| Compound | Symmetry | System | Theory | Remark | Highest phonon wavenumber at q = 0 (without LO–TO splitting) [cm⁻¹] |
|---|---|---|---|---|---|
| HfCu$_{3}$S$_{4}$ | P$\bar{4}$3m, no. 215 | with the lattice vectors of HfAg$_{3}$S$_{4}$ | HSE06 hybrid DFT | without LO-TO splitting | 396 |